## Si2N2O in Cmc21, B on Si's site next to O on N's site, charge +1, spin 1/2, about C1 symmetry, nucleus: O with 1 B at 1.35 Å and 1 Si at 1.66 Å, 2.47 Å from the atom with the most spin
PBEsol on HSE06 geometries results
¹⁷O Fermi contact term: -5.42 MHz
anisotropic ¹⁷O hyperfine coupling constant b (A∥ = a + 2b): -5.17 MHz
quadrupolar coupling constant χ of oxygen-17: -5.65 MHz
local spin population from Voronoi analysis: 0.031 electrons

## alpha-Al₂O₃ in R-3c, Cd_Al, charge 0, spin 1/2, about C1 symmetry, nucleus: O with 3 Al at 1.81 to 1.92 Å and 1 Cd at 2.05 Å, 2.81 Å from the atom with the most spin
HSE06 results
¹⁷O Fermi contact term: -6.44 MHz
anisotropic ¹⁷O hyperfine coupling constant b (A∥ = a + 2b): -11.0 MHz
quadrupolar coupling constant χ of oxygen-17: 2.26 MHz
η_EFG: 0.40
local spin population from Voronoi analysis: 0.060 electrons
s-orbital spin population in the atom's PAW sphere: 0.001 electrons

## monoclinic ZrO₂ in P2₁/c, Cl_O–Ta_Zr, charge -1, spin 1/2, on the O site with 3 Zr at a mean 2.09 Å, about C1 symmetry, nucleus: O with 3 Zr at 2.12 to 2.18 Å and 1 Ta at 2.19 Å, 2.19 Å from the atom with the most spin
r²SCAN on HSE06 geometries results
remark: this charge is never the stable one; in a test radical the isotropic part was over 25% off the all-electron value
¹⁷O Fermi contact term: -6.52 MHz
anisotropic ¹⁷O hyperfine coupling constant b (A∥ = a + 2b): -5.52 MHz

## beta-Ga2O3 in C2/m, Al on Ga's site next to Ca on Ga's site, charge 0, spin 1/2, on the Ga site with 6 O at a mean 2.00 Å and the Ga site with 6 O at a mean 2.00 Å, about C1 symmetry, nucleus: O with 1 Ga at 1.92 Å, 1 Al at 1.96 Å and 1 Ca at 2.32 Å, with the most spin
PBEsol on HSE06 geometries results
¹⁷O Fermi contact term: -21.7 MHz
anisotropic ¹⁷O hyperfine coupling constant b (A∥ = a + 2b): -75.3 MHz
quadrupolar coupling constant χ of oxygen-17: -6.95 MHz
local spin population from Voronoi analysis: 0.511 electrons

## monoclinic HfO₂, Rh_Hf, charge -2, spin 1/2, about C1 symmetry, nucleus: O with 2 Hf at 2.00 to 2.09 Å and 1 Rh at 2.12 Å, 2.12 Å from the atom with the most spin
HSE06 results
¹⁷O Fermi contact term: -19.5 MHz
anisotropic ¹⁷O hyperfine coupling constant b (A∥ = a + 2b): -2.24 MHz
quadrupolar coupling constant χ of oxygen-17: -3.13 MHz
η_EFG: 0.39
local spin population from Voronoi analysis: 0.013 electrons
s-orbital spin population in the atom's PAW sphere: 0.002 electrons

## anatase TiO₂, Y_Ti–Hᵢ, charge +1, spin 1/2, about Cs symmetry, nucleus: O with 3 Ti at 1.92 to 1.99 Å, 2.69 Å from the atom with the most spin, mean of 2 alike
DD-PBE0 on HSE06 geometries results
remark: a lower, rearranged state exists
¹⁷O Fermi contact term: -8.97 MHz
anisotropic ¹⁷O hyperfine coupling constant b (A∥ = a + 2b): -7.25 MHz
local spin population from Voronoi analysis: 0.042 electrons

## BN in F-43m, O on N's site next to interstitial H, charge +1, spin 1/2, about C3v symmetry, nucleus: O with 1 H at 1.14 Å and 3 B at 1.58 Å, part of the defect, 1.14 Å from the atom with the most spin
HSE06 results
remark: this charge is never the stable one
¹⁷O Fermi contact term: -181 MHz
anisotropic ¹⁷O hyperfine coupling constant b (A∥ = a + 2b): -42.7 MHz
quadrupolar coupling constant χ of oxygen-17: 2.36 MHz
η_EFG: 0.00
local spin population from Voronoi analysis: 0.229 electrons
s-orbital spin population in the atom's PAW sphere: 0.020 electrons

## rutile GeO2 in P42/mnm, Ag on Ge's site, charge -1, spin 1, about D2h symmetry, nucleus: O with 2 Ge at 1.82 Å and 1 Ag at 2.04 Å, 2.04 Å from the atom with the most spin, mean of 2 alike
PBEsol on HSE06 geometries results
¹⁷O Fermi contact term: -56.2 MHz
anisotropic ¹⁷O hyperfine coupling constant b (A∥ = a + 2b): -10.9 MHz
quadrupolar coupling constant χ of oxygen-17: 8.12 MHz
local spin population from Voronoi analysis: 0.134 electrons

## rock-salt MgO, Li_Mg–Sc_Mg, charge +1, spin 1/2, about Cs symmetry, nucleus: O with 5 Mg at 2.06 to 2.11 Å and 1 Li at 2.07 Å, 2.99 Å from the atom with the most spin, mean of 2 alike
r²SCAN on HSE06 geometries results
remark: HSE06, which gave the structure, may spread the hole too far; in a test radical the isotropic part was over 25% off the all-electron value
¹⁷O Fermi contact term: -7.53 MHz
anisotropic ¹⁷O hyperfine coupling constant b (A∥ = a + 2b): -10.8 MHz

## HfZrO₄ in Pc, Sr_Hf–W_Hf, polar orthorhombic phase, Hf and Zr in alternate (001) planes, charge +1, spin 1/2, about C1 symmetry, nucleus: O with 1 O at 2.08 Å, 2 Zr at 2.20 to 2.33 Å and 2 Hf at 2.21 to 2.24 Å, 2.08 Å from the atom with the most spin
HSE06 results
remark: this charge is never the stable one
¹⁷O Fermi contact term: -74.0 MHz
anisotropic ¹⁷O hyperfine coupling constant b (A∥ = a + 2b): -58.6 MHz
quadrupolar coupling constant χ of oxygen-17: -5.36 MHz
η_EFG: 0.29
local spin population from Voronoi analysis: 0.354 electrons
s-orbital spin population in the atom's PAW sphere: 0.011 electrons

## alpha-quartz SiO₂, Ge_Si–S_O, charge -1, spin 1/2, about C1 symmetry, nucleus: O with 1 Si at 1.58 Å and 1 Ge at 1.82 Å, 1.82 Å from the atom with the most spin
PBEsol on HSE06 geometries results
remark: a lower, rearranged state exists
¹⁷O Fermi contact term: -35.1 MHz
anisotropic ¹⁷O hyperfine coupling constant b (A∥ = a + 2b): -2.49 MHz
quadrupolar coupling constant χ of oxygen-17: -5.65 MHz
local spin population from Voronoi analysis: 0.018 electrons

## wurtzite ZnO in P63mc, Cu on Zn's site next to In on Zn's site, charge +1, spin 1/2, about C1 symmetry, nucleus: O with 1 Cu at 1.91 Å and 3 Zn at 1.95 to 2.01 Å, 1.91 Å from the atom with the most spin
DD-PBE0 on HSE06 geometries results
¹⁷O Fermi contact term: -17.2 MHz
anisotropic ¹⁷O hyperfine coupling constant b (A∥ = a + 2b): -11.2 MHz
local spin population from Voronoi analysis: 0.061 electrons